First-principles data

O-Mo(NtBu)2(NMe2)* on amorphous HfO2 (6.7 OH nm⁻²) formed from (tBuN)2(NMe2)2Mo and O-H* by HNMe2 elimination, H2 adsorbed, A = 2.39 nm², P = 10 Pa by transition-state theory on ωB97M-V//r2SCAN+rVV10 (remark: not checked against measurements; one patch of a glass that a learned potential made; the reference surface relaxed to a lower form) → log10 of the equilibrium fractional coverage by the intact molecule at 250 °C, ignoring reactions -7.5
clean Cu(111), (cyclopentadienyl)trimethoxohafnium adsorbed on a full inhibitor layer of aniline (bound by aniline → C6H6N* + ½ H2; 5.4 per nm²), less one molecule per cell,, A = 1.48 nm², P = 10 Pa by transition-state theory on r2SCAN+rVV10 (remark: not checked against measurements; with estimated vibrations) → log10 of the equilibrium fractional coverage by the intact molecule at 250 °C, ignoring reactions -9.3
amorphous TiO2 surface with an OH density of 4.1 nm⁻², TiCl4 adsorbed on a full inhibitor layer of (dimethylamino)trimethylsilane (bound by SiMe3(NMe2) + H* → SiC3H9* + C2H7N; 3.4 per nm²), A = 1.46 nm², P = 10 Pa by transition-state theory on r2SCAN+rVV10 (remark: not checked against measurements; one patch of a glass that a learned potential made; with estimated vibrations) → log10 of the equilibrium fractional coverage by the intact molecule at 250 °C, ignoring reactions -3.6
amorphous WO3 with 4.1 OH/nm² (model of the native oxide on W), HfCl4 adsorbed on a full inhibitor layer of 3-hexyne (bound by hexyne + H* → C6H11*; 2.7 per nm²), A = 1.46 nm², P = 10 Pa by transition-state theory on rev-vdW-DF2//r2SCAN+rVV10 (remark: not checked against measurements; one patch of a glass that a learned potential made; with estimated vibrations) → log10 of the equilibrium fractional coverage by the intact molecule at 250 °C, ignoring reactions -10.4
clean Ru(0001), bis(acetylacetonato)dicarbonylruthenium adsorbed on a full inhibitor layer of butanethiol (bound by BuSH → C4H9S* + ½ H2; 5.7 per nm²), less one molecule per cell,, A = 1.57 nm², P = 10 Pa by transition-state theory on rev-vdW-DF2//r2SCAN+rVV10 (remark: not checked against measurements; with estimated vibrations) → log10 of the equilibrium fractional coverage by the intact molecule at 250 °C, ignoring reactions -9.2
amorphous Al2O3 with adsorbed O-Ru(C6H6)(chd·H)* (OH density 7.2 per nm²) from the addition of Ru(C6H6)(chd) to O-H* with no gas-phase byproduct, H2 adsorbed, A = 1.11 nm², P = 10 Pa by transition-state theory on HSE06-D3(BJ)//r2SCAN+rVV10 (remark: not checked against measurements; one patch of a glass that a learned potential made; the slab has a lower form) → log10 of the equilibrium fractional coverage by the intact molecule at 250 °C, ignoring reactions -7.4
clean TiN(100) surface, MoCl5 adsorbed on a full inhibitor layer of phenol (bound by phenol → C6H5O* + ½ H2; 5.6 per nm²), less one molecule per cell,, A = 1.78 nm², P = 10 Pa by transition-state theory on r2SCAN+rVV10 (remark: not checked against measurements; each molecule is taken to wait as the bound ion; its electronic state is in doubt; the adsorbed precursor has a lower state, perhaps behind a barrier; the adsorbed precursor is ionized, so this holds only at about one per cell; with estimated vibrations) → log10 of the equilibrium fractional coverage by the intact molecule at 400 °C, ignoring reactions -0.5
bare Mo(110), MoF6 adsorbed on a full inhibitor layer of trimethoxy(propyl)silane (bound by Si(nPr)(OMe)3 → SiC5H13O2* + CH2O* + ½ H2; 2.0 per nm²), less one molecule per cell,, 1.54 nm² cell, gas at 10 Pa by transition-state theory on optB88-vdW//r2SCAN+rVV10 (remark: not checked against measurements; the reference layer relaxed to a lower form; with estimated vibrations) → log10 of the equilibrium fractional coverage by the intact molecule at 400 °C, ignoring reactions 0.0
Si(100)-(2×1), with one H on each dimer atom, bis(acetylacetonato)dicarbonylruthenium adsorbed, 2.36 nm² cell, gas at 10 Pa by transition-state theory on rev-vdW-DF2//r2SCAN+rVV10 (remark: not checked against measurements) → log10 of the equilibrium fractional coverage by the intact molecule at 250 °C, ignoring reactions -10.3
clean W(110), H2 adsorbed on a full inhibitor layer of 2,2,6,6-tetramethyl-3,5-heptanedione (enol) (bound by Hthd → C11H19O2* + ½ H2; 1.3 per nm²), A = 1.48 nm², P = 10 Pa by transition-state theory on optB88-vdW//r2SCAN+rVV10 (remark: r2SCAN+rVV10 missed its lab check on layers' densities and losses) → log10 of the equilibrium fractional coverage by the intact molecule at 250 °C, ignoring reactions -6.7
clean Pt(111), tricarbonyl(trimethylenemethane)ruthenium adsorbed on a full inhibitor layer of butylphosphonic acid (bound by BuPO3H2 → PC4H10O3* + ½ H2; 4.8 per nm²), A = 1.67 nm², P = 10 Pa by transition-state theory on rev-vdW-DF2//r2SCAN+rVV10 (remark: not checked against measurements; with estimated vibrations) → log10 of the equilibrium fractional coverage by the intact molecule at 250 °C, ignoring reactions -11.6
methylated amorphous SiO2 (a model of SiOCH), with 2.8 Si-CH3 and 1.4 OH per nm², carrying the product of O-H* + Mo(C6H6)2 → O-Mo(C6H6)(C6H6·H)*, H2 adsorbed, 1.45 nm² cell, gas at 10 Pa by transition-state theory on rev-vdW-DF2//r2SCAN+rVV10 (remark: not checked against measurements; one patch of a glass that a learned potential made; the slab may have a lower form) → log10 of the equilibrium fractional coverage by the intact molecule at 250 °C, ignoring reactions -7.6
H-terminated Si0.5Ge0.5(100)-(2×1) (one H per dimer atom), GeCl4 adsorbed, A = 1.22 nm², P = 10 Pa by transition-state theory on HSE06-D3(BJ)//r2SCAN+rVV10 (remark: not checked against measurements; one random arrangement of the alloy) → log10 of the equilibrium fractional coverage by the intact molecule at 250 °C, ignoring reactions -7.7
amorphous Si3N4 with 4.3×10¹⁴ cm⁻² NH2 and 4.3×10¹⁴ cm⁻² NH, tris(acetylacetonato)rhodium adsorbed, A = 2.33 nm², P = 10 Pa by transition-state theory on HSE06-D3(BJ)//r2SCAN+rVV10 (remark: not checked against measurements; one patch of a glass that a learned potential made; the slab has a lower form) → log10 of the equilibrium fractional coverage by the intact molecule at 250 °C, ignoring reactions -4.5
monoclinic ZrO2(-111), hydroxylated (4.5 bridging OH per nm²), HfCl4 adsorbed on a full inhibitor layer of acetic acid (bound by AcOH + OH* → C2H3O2* + H2O; 4.5 per nm²), less one molecule per cell,, A = 1.33 nm², P = 10 Pa by transition-state theory on optB88-vdW//r2SCAN+rVV10 (remark: not checked against measurements; with estimated vibrations) → log10 of the equilibrium fractional coverage by the intact molecule at 250 °C, ignoring reactions 0.0
native oxide of Co metal (wurtzite CoO(0001) model, 5.7 bridging OH groups per nm²), H2O adsorbed on a full inhibitor layer of ethanol (bound by EtOH + OH* → C2H5O* + H2O; 5.7 per nm²), A = 1.40 nm², P = 10 Pa by transition-state theory on HSE06-D3(BJ)//r2SCAN+rVV10 (remark: r2SCAN+rVV10 missed its lab check on layers' densities and losses; includes a rearrangement of the surface; the reference surface relaxed to a lower form) → log10 of the equilibrium fractional coverage by the intact molecule at 250 °C, ignoring reactions -6.0
bare C54-phase TiSi2(001), H2O adsorbed on a full inhibitor layer of 3-hexyne (bound by hexyne → C6H9* + H*; 2.6 per nm²), A = 1.57 nm², P = 10 Pa by transition-state theory on rev-vdW-DF2//r2SCAN+rVV10 (remark: r2SCAN+rVV10 missed its lab check on layers' densities and losses; the slab has a lower form) → log10 of the equilibrium fractional coverage by the intact molecule at 250 °C, ignoring reactions -10.0
4H-SiC(0001), with one H on each top Si atom, RuO4 adsorbed, 0.98 nm² cell, gas at 10 Pa by transition-state theory on optB88-vdW//r2SCAN+rVV10 (remark: not checked against measurements; on the hexagonally stacked one of this polytype's two terraces) → log10 of the equilibrium fractional coverage by the intact molecule at 250 °C, ignoring reactions -8.4
Mo native oxide, modeled as a-MoO3 with 4.1 OH/nm², bis(ethylcyclopentadienyl)ruthenium adsorbed on a full inhibitor layer of butylphosphonic acid (bound by BuPO3H2 + OH* → PC4H10O3* + H2O; 3.4 per nm²), A = 1.46 nm², P = 10 Pa by transition-state theory on optB88-vdW//r2SCAN+rVV10 (remark: not checked against measurements; one patch of a glass that a learned potential made; with estimated vibrations) → log10 of the equilibrium fractional coverage by the intact molecule at 250 °C, ignoring reactions -6.0